Calculated properties

HSE06 (relaxed in HSE06) run on O at an interstitial site in amorphous In-Ga-Zn oxide (In:Ga:Zn = 3:1:1 at. ratio), site whose q = 0 optimized structure is a peroxide, cation distances 1.99 Å (Zn) and 2.18 Å (In) for one O, 2.15, 2.24 and 2.64 Å (all In) for the other, n-type limit with EF at the CBM, ½O2 reservoir (remark: a learned potential made the glass; not checked against measurements, and a related check on crystals missed; one site in one model; includes a lasting rearrangement of the glass) finished: E^f (q = -2) = -0.40 eV
DFT-r2SCAN run on interstitial carbon close to the interface of Al2O3 with the (0001) face of 4H-SiC, 4.0 Å into the amorphous Al2O3 from interface 2, the C face, (000-1), of 4H-SiC against Al2O3, bonded to 1 Al + 2 O at charge +2, bonded to 5 Al at charge -4, Fermi level at the VBM of 4H-SiC, against graphite (remark: one site in one model; includes a wider rearrangement of the stack; not converged with the cell's size; its depth differs with its charge; not checked against measurements) finished: defect formation energy E_f for q = -1 = 5.73 eV
RPBE//rev-vdW-DF2 run on SiCl/NiSi2(111) (Si-terminated, Si precoverage 15.6 nm⁻²), slab cell with a surface area of 1.15 nm² (remark: the same calculation in rev-vdW-DF2 missed its lab check on clean surfaces; the surface itself rearranges) finished: formation energy referenced to gas-phase SiH4, HCl and H2 = -0.11 eV, change in adsorption energy relative to the clean surface (positive = weaker binding) = 0.33 eV
DFT-r2SCAN run on interstitial H near the interface of Al2O3 on In-terminated InP(001), 9.1 Å into the InP from interface 1, the upper cation-terminated (001) face of InP against Al2O3, bonded to 1 P at charge +1, bonded to 1 In at charge -1, Fermi level at the VBM of InP, against H2 molecules (remark: one site in one model; not checked against measurements) finished: defect formation energy E_f for q = +1 = 0.42 eV, defect formation energy E_f for q = 0 = 1.67 eV
RPBE//rev-vdW-DF2 run on CH3CH(CH3)N adsorbed on the (100) facet of NiAl with Al as the terminating layer (remark: the same calculation in rev-vdW-DF2 missed its lab check) finished: formation energy referenced to gas-phase CH4, NH3 and H2 = 2.12 eV
DFT-HSE06 run on H at an O vacancy site in amorphous In Nb oxide with In and Nb in the atomic ratio 5:1, mean over sites, EF = Ec, versus ½O2 and ½H2 (remark: a learned potential made the glass; not checked against measurements; single trapped electrons weren't searched, and may be lower in hybrids; some of its traps are shallow in r2SCAN, and may ionise in a larger cell) finished: E^f (q = -1) = 4.41 eV
HSE06 (relaxed in HSE06) run on O vacancy in amorphous In–Al–O with a cation ratio In:Al of 2:1, averaged over sites, Fermi level at EC, chemical potential from ½O2 (remark: a learned potential made the glass; not checked against measurements) finished: E^f (q = +2) = 3.18 eV
DFT-HSE06 run on O vacancy in amorphous In–Ga–O with a cation ratio In:Ga of 3:1, averaged over 5 sites whose O site has 2 In and 1 Ga neighbours, Fermi energy at the CBM, μ taken from ½O2 (remark: a learned potential made the glass; not checked against measurements) finished: E^f (q = +2) = 2.36 eV
rev-vdW-DF2 run on Ir(cod)Cp adsorbed on Ir(111) precovered with 5.6 CO per nm², 1.61 nm² cell, cod: 1,5-cyclooctadiene (remark: this method missed its lab check on clean surfaces) finished: formation energy (against Ir(cod)Cp(g)) = -1.13 eV, change in adsorption energy relative to the clean surface (positive = weaker binding) = 0.09 eV
rev-vdW-DF2 run on HCOO on O-precovered Ru(10-15) (8.9 O/nm²), slab cell with a surface area of 1.35 nm² (remark: this method missed its lab check on clean surfaces; the search may have missed a lower arrangement of the layer) finished: formation energy referenced to gas-phase H2O, CH4 and H2 = 0.96 eV, change in adsorption energy relative to the clean surface (positive = weaker binding) = 0.91 eV
rev-vdW-DF2 run on SiHCl2 adsorbed on Si-terminated tetragonal WSi2(112) precovered with 4.8 CH3 per nm², 1.24 nm² cell (remark: this method missed its lab check on clean surfaces; the surface itself rearranges; the layer rearranges into a higher form than its reference, and a lower one may exist) finished: formation energy referenced to gas-phase HCl, SiH4 and H2 = -1.80 eV
DD-PBE0 run on O at an interstitial site in amorphous Ga-Zn oxide (Ga:Zn = 2:1 at. ratio), at a site where it rests at charge 0 as a peroxide ion, with O bonded to Ga at 1.90 Å, and O bonded to Zn at 2.05 Å, Zn at 2.08 Å, Ga at 2.19 Å, Fermi level at the conduction band minimum, against ½O2 (remark: a learned potential made the glass; not checked against measurements, and a related check on crystals missed; one site in one model; includes a lasting rearrangement of the glass) finished: E^f (q = -2) = -2.83 eV
r²SCAN+rVV10//rev-vdW-DF2 run on CH2OH adsorbed on Rh(111) with a precoverage of 3.0 PF3 nm⁻², slab cell with a surface area of 1.01 nm² (remark: the same calculation in rev-vdW-DF2 missed its lab check on clean surfaces; the slab's lower magnetic state isn't used) finished: formation energy referenced to gas-phase CH4, H2O and H2 = 0.76 eV, change in adsorption energy relative to the clean surface (positive = weaker binding) = -0.11 eV
optB88-vdW//rev-vdW-DF2 run on CH3CHI on I-precovered Mo(110) (5.3 I/nm²), slab cell with a surface area of 1.12 nm² (remark: the same calculation in rev-vdW-DF2 missed its lab check on clean surfaces; the layer rearranges into a higher form than its reference, and a lower one may exist) finished: formation energy referenced to gas-phase CH4, HI and H2 = 1.55 eV
r²SCAN+rVV10//rev-vdW-DF2 run on atomic H adsorbed on Co/Si-terminated CoSi(100) precovered with 1.9 (EtCp) per nm², slab cell with a surface area of 1.56 nm² (remark: the same calculation in rev-vdW-DF2 missed its lab check on clean surfaces; the slab's lower magnetic state isn't used) finished: formation energy w.r.t. H2 gas = -0.32 eV
HSE06 (relaxed in HSE06) run on interstitial Cl in amorphous In-Ga-Zn oxide (In:Ga:Zn = 1:1:2), at a site where it rests at charge -1 as a chloride ion, with Cl bonded to Zn at 2.42 Å, Ga at 2.54 Å, Zn at 2.61 Å, Fermi level at the conduction band minimum, against ½Cl2 (remark: a learned potential made the glass; not checked against measurements; one site in one model; includes a lasting rearrangement of the glass) finished: E^f (q = -1) = -0.70 eV